r2SCAN+SOC predicts that AgLaPt2Al2 in P-3m1 has an average DOS within approximately ±0.4 eV of the Fermi level of 0.433 states/eV per atom. BEEF-vdW predicts that InCrFCl2 in P4/mmm has an average DOS within approximately ±0.4 eV of the Fermi level of 0.175 states/eV per atom, a spin polarisation near the Fermi level of 99.91 % and a max. atomic spin moment m<sub>s</sub> of 3.700 Bohr magnetons. DFT (r2SCAN) gives LiMg<sub>2</sub>Y in #123 (2 + 2 superlattice) an average DOS within approximately ±0.4 eV of the Fermi level of 0.657 states/eV per atom. optB88-vdW gives Ni2ZrTi in Pm (3 + 3 superlattice) an average DOS within approximately ±0.4 eV of the Fermi level of 0.834 states/eV per atom. hybrid DFT (HSE06) predicts that BaCu<sub>3</sub>Si in #129 has an average DOS within approximately ±0.4 eV of the Fermi level of 0.424 states/eV per atom. rMS-RPBEl gives RhPtAg in P2/m (1 + 1 superlattice) an average DOS within approximately ±0.4 eV of the Fermi level of 1.178 states/eV per atom. DFT (r2SCAN) gives BaSi<sub>2</sub>SrZn<sub>2</sub> in #99 an average DOS within approximately ±0.4 eV of the Fermi level of 0.146 states/eV per atom. BLYP gives MoWAl10 in P321 (2 + 2 superlattice) an average DOS within approximately ±0.4 eV of the Fermi level of 0.202 states/eV per atom. mBEEF predicts that GePd<sub>2</sub>SiTi<sub>2</sub> in #11 (2 + 2 superlattice) (remark: doubtful: the average over energy may be far from the value at the Fermi level itself, and can even change the other way) has an average DOS within approximately ±0.4 eV of the Fermi level of 0.413 states/eV per atom. TM predicts that BHfZr in #10 (1 + 1 superlattice) has an average DOS within approximately ±0.4 eV of the Fermi level of 0.614 states/eV per atom. DFT (LDA) predicts that CrFeSi<sub>2</sub> in #225 has an average DOS within approximately ±0.4 eV of the Fermi level of 1.217 states/eV per atom and a max. atomic spin moment m<sub>s</sub> of 0.000 Bohr magnetons. rev-vdW-DF2 gives InPbTi<sub>4</sub> in #38 (1 + 1 superlattice) an average DOS within approximately ±0.4 eV of the Fermi level of 1.138 states/eV per atom. WC gives Bi<sub>2</sub>N<sub>2</sub>Pb<sub>3</sub>Sr<sub>3</sub> in #187 (1 + 1 superlattice) an average DOS within approximately ±0.4 eV of the Fermi level of 0.180 states/eV per atom. DFT (r2SCAN) predicts that Ge<sub>2</sub>Hf<sub>3</sub>NZr<sub>3</sub> in #157 (1 + 1 superlattice) has an average DOS within approximately ±0.4 eV of the Fermi level of 0.707 states/eV per atom. HISS predicts that half-Heusler PtSbYb has an average DOS within approximately ±0.4 eV of the Fermi level of 0.776 states/eV per atom. DFT (LDA) predicts that TiTaCN in C2/m has an average DOS within approximately ±0.4 eV of the Fermi level of 0.373 states/eV per atom.